We ran PET-OMat-S (machine-learned potential) on Ag1 Li1 Nb2 O6 (space group R32) (uniaxial [0001] strain of +2%) and found that its E_strain is 2.378 meV/atom and its applied uniaxial stress (σ > 0 for tension) is 3.251 GPa.

We ran PET-MAD-S 1.6 (machine-learned potential) on Al2 C4 Ta5 Ti1 (space group P3m1) (uniaxial [11-20] strain of -2.4%) and found that its E_strain is 5.920 meV/atom and its applied uniaxial stress (σ > 0 for tension) is -6.081 GPa.

We ran CHGNet 0.3.0 (machine-learned potential) on GaAl2P3 (space group Cm) (+4.5% uniaxial strain along [001], other dimensions held) and found that its E_strain is 12.61 meV/atom and its applied uniaxial stress (σ > 0 for tension) is 4.422 GPa.

We ran PET-OMAD-S (machine-learned potential) on Ge1 O6 Si2 (space group C222) (+1% equibiaxial strain in (001)) and found that its E_strain is 1.041 meV/atom and its average in-plane stress (tensile positive) is 1.134 GPa.

When ordered Hf0.25Ti0.75O2 (space group C222) (-3% equibiaxial strain in (100)) is calculated with DFT-PBEsol, the E_strain is 14.81 meV/atom and the average in-plane stress (tensile positive) is -6.377 GPa.

We ran MEAM (force field) on hcp cobalt (space group P63/mmc) (+0.8% equibiaxial strain in (0001)) and found that its E_strain is 1.616 meV/atom and its average in-plane stress (tensile positive) is 2.870 GPa.

We ran DFT-PBEsol on Co3 Pd1 (space group Imm2) (-3% uniaxial deformation along [100], cell otherwise fixed) (remark: doubtful) and found that its E_strain is 14.35 meV/atom.

We ran MACE-MPA-0 (machine-learned potential) on Al4 Pr1 Y1 (space group F-43m) (-2% equibiaxial strain in (001)) and found that its E_strain is 8.320 meV/atom and its average in-plane stress (tensile positive) is -3.300 GPa.

When ordered Mg0.5Zn0.5O (space group P3m1) (uniaxial [0001] strain of +1.6%) is calculated with rigid-ion Morse (force field), the E_strain is 0.743 meV/atom and the applied uniaxial stress (σ > 0 for tension) is 1.331 GPa.

We ran PET-OMAD-S+D3(BJ) (machine-learned potential) on Mo4 S3 Se4 Te1 (space group Cm) (uniaxial [100] strain of +2%) and found that its E_strain is 1.696 meV/atom and its applied uniaxial stress (σ > 0 for tension) is 1.399 GPa.

When B6 Ba3 Ge2 O16 (space group P-1) (+1% equibiaxial strain in (001)) is calculated with PET-OMAD-S (machine-learned potential), the E_strain is 1.152 meV/atom and the average in-plane stress (tensile positive) is 1.515 GPa.

When ε-indium monoselenide (space group P-6m2) (+1% equibiaxial strain in (0001)) is calculated with PBE+D3(BJ), the E_strain is 1.066 meV/atom and the average in-plane stress (tensile positive) is 0.740 GPa.

We ran EAM (force field) on Fe1 W1 (space group Cmmm) (-3.6% biaxial strain in (001), no Poisson relaxation) and found that its E_strain is 75.93 meV/atom and its average in-plane stress (tensile positive) is -25.76 GPa.

We ran DFT (LDA) on Se4 Sn1 Ti1 (space group P3m1) (uniaxial [0001] strain of +0.75%) and found that its E_strain is -0.019 meV/atom and its applied uniaxial stress (σ > 0 for tension) is 0.197 GPa.

We ran DFT-PBEsol on Sc4AlInN6 (space group C2/m) (+0.5% uniaxial strain along [010]) and found that its E_strain is 0.273 meV/atom and its applied uniaxial stress (σ > 0 for tension) is 1.777 GPa.

We ran DFT-PBEsol on high quartz (silicon dioxide) (uniaxial [11-20] strain of -1%) and found that its E_strain is 0.587 meV/atom and its applied uniaxial stress (σ > 0 for tension) is -1.210 GPa.

When Li2 Mg1 O4 Zr1 (space group I-4m2) (uniaxial [001] strain of +0.8%) is calculated with DFT-PBEsol, the E_strain is 0.188 meV/atom and the applied uniaxial stress (σ > 0 for tension) is 0.705 GPa.

We ran MACE-MPA-0 (machine-learned potential) on Fe1 Mn3 Si4 (space group R3) (+4.5% shear, axes [1-100] and [0001]) and found that its E_strain is 8.985 meV/atom and its shearing stress (τ) is 5.515 GPa.

We ran BLYP on S1 Te2 Zr3 (space group R32) (-0.8% equibiaxial strain in (0001)) and found that its E_strain is 1.238 meV/atom and its average in-plane stress (tensile positive) is -1.064 GPa.

When LaLuTaNbO8 (space group P2) (+1% biaxial strain in the (010) plane) is calculated with MACE-MPA-0 (machine-learned potential), the E_strain is 2.244 meV/atom and the average in-plane stress (tensile positive) is 2.704 GPa.

We ran DFT-PBE on gray antimony (Sb) (uniaxial [0001] strain of -2.4%) and found that its E_strain is 2.285 meV/atom and its applied uniaxial stress (σ > 0 for tension) is -0.836 GPa.

When ordered W0.5Mo0.5Co3 (space group P-6m2) (uniaxial [11-20] strain of -1%) is calculated with MACE-MPA-0 (machine-learned potential), the E_strain is 1.431 meV/atom and the applied uniaxial stress (σ > 0 for tension) is -4.003 GPa.

When rhombohedral indium(III) oxide (+2% equibiaxial strain in (11-20)) is calculated with PBE+D3(BJ), the E_strain is 6.977 meV/atom and the average in-plane stress (tensile positive) is 4.108 GPa.

We ran DFT-PBEsol on Mg2CdZnO4 (space group Pm) (+1.6% biaxial strain in the (001) plane, other dimensions held) and found that its E_strain is 4.772 meV/atom and its average in-plane stress (tensile positive) is 3.885 GPa.

We ran PET-OMat-S (machine-learned potential) on Fe3 Ni2 (space group P4/mmm) (-2% equibiaxial strain in (001)) and found that its E_strain is 6.970 meV/atom and its average in-plane stress (tensile positive) is -5.055 GPa.

We ran MACE-MPA-0 (machine-learned potential) on Al1 Bi2 Fe1 O6 (space group R3) (uniaxial [0001] strain of -1.5%) (remark: not the ground state) and found that its E_strain is 1.349 meV/atom and its applied uniaxial stress (σ > 0 for tension) is -2.327 GPa.

When 2H-indium(III) arsenide (+0.5% equibiaxial strain in (11-20)) is calculated with PET-OMat-S (machine-learned potential), the E_strain is 0.475 meV/atom and the average in-plane stress (tensile positive) is 0.488 GPa.

We ran GFN1-xTB (tight binding) on Ga4SnO8 (space group C2/m) (+4.5% biaxial strain in the (100) plane) and found that its E_strain is 31.97 meV/atom and its average in-plane stress (tensile positive) is 9.355 GPa.

We ran PET-OMAD-S (machine-learned potential) on Ba2 Ca1 O12 Sr1 Ti4 (space group I4/mmm) (-3% equibiaxial strain in (110)) and found that its E_strain is 25.66 meV/atom and its average in-plane stress (tensile positive) is -12.02 GPa.

We ran PET-OMat-S (machine-learned potential) on ordered TiGe0.5Si1.5 (space group C2) (-3% equibiaxial strain in (001)) and found that its E_strain is 24.18 meV/atom and its average in-plane stress (tensile positive) is -9.410 GPa.

When ordered In0.5Ga0.5N (space group P3m1) (-1.2% equibiaxial strain in (0001)) is calculated with DFT-PBEsol, the E_strain is 3.763 meV/atom and the average in-plane stress (tensile positive) is -3.756 GPa.

We ran DFT-PBE on Cd1 S1 Se1 Zn1 (space group Pmm2) (-3% biaxial strain in (001), no Poisson relaxation) and found that its E_strain is 18.80 meV/atom and its average in-plane stress (tensile positive) is -4.061 GPa.